Computed values

Formula	Symmetry	System	Method	Result
TaCo5	Cmmm, No. 65	on the lattice of TaRh5	WC	N(E) within ~0.2 eV of E_F 1.265 states/eV per atom; spin polarisation of the electronic states near the Fermi level -67.97 %; maximum spin magnetic moment on a single atom 1.630 μB
MgAgPdZn	F-43m, No. 216	on the lattice of MgRhPdZn	PBEsol	N(E) within ~0.2 eV of E_F 0.304 states/eV per atom; mean carrier speed at the Fermi energy 11.29 10⁵ m/s; direction-averaged ω_p 8.812 eV; ρ × λ (directional average) 7.552 10⁻¹⁶ Ω m²